We ran HSEsol on the Ti3MoN2 (110) surface (space group C2/m) (11.3 Å thick) and found that its density of states within about 0.2 eV of the Fermi level is 0.448 states/eV per atom. When the TaMo (100) surface (space group P4/nmm) (4.8 Å thick) is calculated with HSE (remark: doubtful), the density of states within about 0.2 eV of the Fermi level is 0.845 states/eV per atom. When the AuAg (0001) surface (space group P-3m1) (9.5 Å thick) is calculated with HSE, the density of states within about 0.2 eV of the Fermi level is 0.242 states/eV per atom. When the Ni2SnSb (11-20) surface (space group P-6m2) (5.9 Å thick) is calculated with HSE, the density of states within about 0.2 eV of the Fermi level is 0.336 states/eV per atom. When the Sc2Pt2In (100) surface (space group P4/mbm) (11.3 Å thick) is calculated with GGA-PBEsol (remark: doubtful), the density of states within about 0.2 eV of the Fermi level is 0.537 states/eV per atom. When the V2Pt (001) surface (space group Fmmm) (5.9 Å thick) is calculated with optB88-vdW, the density of states within about 0.2 eV of the Fermi level is 1.502 states/eV per atom. We ran r²SCAN+SOC on the Sr2Sn2Bi (110) surface (space group Cmmm) (8.7 Å thick) and found that its density of states within about 0.2 eV of the Fermi level is 0.579 states/eV per atom. We ran WC on the Zr2Ti2CN3 (11-20) surface (space group R3m) (7.8 Å thick) and found that its density of states within about 0.2 eV of the Fermi level is 0.392 states/eV per atom. We ran N12 on the YPtAg2 (100) surface (space group I4/mmm) (4.0 Å thick) and found that its density of states within about 0.2 eV of the Fermi level is 0.662 states/eV per atom. When a (11-20)-oriented film of VO (thickness ≈ 9 Å) is calculated with rMS-RPBEl (remark: doubtful: the cells may be in different spin or electronic states, so their differences needn't come from the stated change), the density of states within about 0.2 eV of the Fermi level is 0.414 states/eV per atom. When the orthorhombic LaTiO3 (100) surface (11.2 Å thick) is calculated with r²SCAN+D3(BJ)-ATM, the density of states within about 0.2 eV of the Fermi level is 0.420 states/eV per atom. We ran r²SCAN on Rh and found that its density of states within about 0.2 eV of the Fermi level is 1.258 states/eV per atom and its mean Fermi velocity is 6.345 10⁵ m/s. When the Ni7Ge2Si (100) surface (space group I4/mmm) (7.2 Å thick) is calculated with N12, the density of states within about 0.2 eV of the Fermi level is 0.686 states/eV per atom. We ran BEEF-vdW on CaNiSi3 (space group I4mm) and found that its density of states within about 0.2 eV of the Fermi level is 0.291 states/eV per atom. We ran vdW-DF3-opt2 on the (110) surface of PtNiZn3 (space group C2/c) (8.2 Å film) and found that its density of states within about 0.2 eV of the Fermi level is 0.370 states/eV per atom. When the (010) surface of NbPdSi (space group Pnma) (9.4 Å film) is calculated with optB86b-vdW, the density of states within about 0.2 eV of the Fermi level is 0.770 states/eV per atom. When RhPt (space group R-3m) is calculated with HSE, the density of states within about 0.2 eV of the Fermi level is 1.090 states/eV per atom and the mean Fermi velocity is 5.006 10⁵ m/s. When the ScCoCuIn (110) surface (space group F-43m) (6.6 Å thick) is calculated with GGA-PBEsol, the density of states within about 0.2 eV of the Fermi level is 0.759 states/eV per atom and the largest spin moment on one atom is 0.000 μB. We ran r²SCAN+rVV10 on the NbRh (110) surface (space group Pmma) (6.5 Å thick) and found that its density of states within about 0.2 eV of the Fermi level is 0.957 states/eV per atom. We ran r²SCAN on Co5Pt2 (space group C2/m) and found that its density of states within about 0.2 eV of the Fermi level is 0.825 states/eV per atom, its spin polarisation near the Fermi level is -68.01 % and its largest spin moment on one atom is 1.975 μB. We ran rVV10 on a two-dimensional structure of Hf3Te2 (space group I4/mmm) (1-layer) and found that its density of states within about 0.2 eV of the Fermi level is 0.570 states/eV per atom. When the USi (010) surface (space group Pnma) (3.5 Å thick) is calculated with PBEsol+SOC, the density of states within about 0.2 eV of the Fermi level is 2.106 states/eV per atom, the largest spin moment on one atom is 2.508 μB and the largest orbital moment on one atom, in size is 1.335 μB. When the (001) surface of Co2Ni (space group I41/amd) (5.2 Å film) is calculated with GGA-PBEsol, the density of states within about 0.2 eV of the Fermi level is 1.509 states/eV per atom, the spin polarisation near the Fermi level is -77.30 % and the largest spin moment on one atom is 1.931 μB. We ran DFT-LDA on the LaCo2Ga5 (100) surface (space group Immm) (7.9 Å thick) and found that its density of states within about 0.2 eV of the Fermi level is 0.773 states/eV per atom. When a (010)-oriented film of HfCo6Zn5 (approximately 12 Å thick, {110} in cubic notation, with mercury replacing the outermost zinc) is calculated with HISS, the density of states within about 0.2 eV of the Fermi level is 0.310 states/eV per atom, the spin polarisation near the Fermi level is 9.19 % and the largest spin moment on one atom is 1.955 μB. We ran rev-vdW-DF2 on the SrCa2In2Ge (010) surface (space group Cmcm) (5.8 Å thick) and found that its density of states within about 0.2 eV of the Fermi level is 0.592 states/eV per atom. When Ni2AgIn2 (space group P3m1) is calculated with HSE, the density of states within about 0.2 eV of the Fermi level is 0.420 states/eV per atom. We ran r²SCAN on the (101) surface of CuSn4 (space group P4/nbm) (6.4 Å film) and found that its density of states within about 0.2 eV of the Fermi level is 0.423 states/eV per atom. When the Hf6Sb2As (10-10) surface (space group P-62m) (12.9 Å thick) is calculated with GGA-PBEsol (remark: doubtful: the cells may differ in a second way, such as a distortion that only some of them made, so their differences needn't come from the stated change), the density of states within about 0.2 eV of the Fermi level is 0.668 states/eV per atom. We ran HISS on the Hf5C4N (100) surface (space group C2/m) (9.4 Å thick) and found that its density of states within about 0.2 eV of the Fermi level is 0.360 states/eV per atom. We ran r²SCAN on the (110) surface of FeCo5Al4 (space group P4/mmm) (6.0 Å film) and found that its density of states within about 0.2 eV of the Fermi level is 0.460 states/eV per atom, its spin polarisation near the Fermi level is -4.65 % and its largest spin moment on one atom is 3.126 μB. We ran GGA-PBEsol on the (111) surface of Cs2TaI6 (space group Fm-3m) (13.1 Å film) and found that its density of states within about 0.2 eV of the Fermi level is 0.986 states/eV per atom.